1. transition state of the gas-phase ligand exchange Ni(dmap)2 + Si2H6 → NiH(dmap) + CH3N(CH3)CH2CH(CH3)OSiH2SiH3, triplet path, step 1 of 2; dmap: 1-dimethylamino-2-propoxide: ωB97X-D3(BJ) Si-O internuclear distance for the bond formed in going from reactants to products 2.43 angstrom, Si-O Mayer bond order (bond formed by the reaction) 0.16
2. the gas-phase protolysis SiH2IOCH3 + CH3OH → SiH2(OCH3)2 + HI: ωB97X-D3(BJ) Si–O internuclear separation for the new bond in the first-listed product 1.64 angstrom, MBO(Si–O) for the new bond in the first product 1.16, Hirshfeld charge of Si in the first product 0.44 e, H-I bond length in the second product (bond formed by the reaction) 1.61 angstrom, MBO of the newly formed H–I bond in product 2 0.99
3. first transition state in the aqueous cleavage of the Si-O bond of Si(CH2CH2CF3)(CH3)2-OSiH3 (a cluster model of a silylated oxide or low-k film) by water, 3 further explicit waters, in pure water, associative path; at this point: Si-O forms: B3LYP-D4/C-PCM Si-O bond distance (bond to the leaving group) 1.837 angstrom, absolute value of the imaginary frequency 56 cm^-1, length of the partially formed Si-O bond 1.972 angstrom, angle between the forming bond and the leaving-group bond 77 degrees
4. second transition state in the aqueous cleavage of the Si-O bond of Si(OH)3-OC2H5 (a cluster model of deposited SiO2) by water (helped by H3PO4), 3 further explicit waters, etchant at 1 mol/L, associative path; at this point: H transfer: B3LYP-D4/C-PCM Si-O bond distance (bond to the leaving group) 1.927 angstrom, absolute value of the imaginary frequency 470 cm^-1
5. the second intermediate in the aqueous cleavage of the Si-O bond of SiF3-OZr(OH)3 (a cluster model of a silicate of Zr) by F⁻, 3 further explicit waters, etchant at 1 mol/L, associative path; at this point: adduct: B3LYP-D4/C-PCM Si-O bond distance (bond to the leaving group) 1.668 angstrom
6. the fourth transition state in the aqueous cleavage of the Si-O bond of SiF-O at a corner of the prism Si6O9, on the edge between its two triangles, whose other corners bear H (a cluster model of SiO2) by H3PO4, 3 further explicit waters, etchant at 1 mol/L, associative path; at this point: Si-O breaks: B3LYP-D4/C-PCM (remark: the vibrations don't confirm a saddle) Si-O bond distance (bond to the leaving group) 3.247 angstrom, absolute value of the imaginary frequency 28 cm^-1
7. second intermediate in the aqueous cleavage of the Si-O bond of Si(OH)3-OSO2OH (a cluster model of SiO2 in sulfuric acid) by H3PO4 with H3O⁺, 3 further explicit waters, etchant at 1 mol/L, its parts already together, associative path; at this point: adduct: B3LYP-D4/C-PCM Si-O bond distance (bond to the leaving group) 1.950 angstrom